Compound; Symmetry; System; Method; Surface energy [J/m²]
(11-20)-oriented lithium bifluoride surface; #166; terminated by LiHF2 over LiHF2; r²SCAN; 0.37
(0001)-oriented LaMnSbO6 surface; #149; terminated by a half-occupied layer of La over 3 O; r²SCAN+U; 1.40
(0 0 1)-oriented Y2Rh2In3 surface; #12; terminated by In over Y; r²SCAN; 1.26
Ti6Mo2Zn; C2/m; (40-3) surface, ending in Ti6Mo2Zn over Ti6Mo2Zn; r²SCAN; 2.10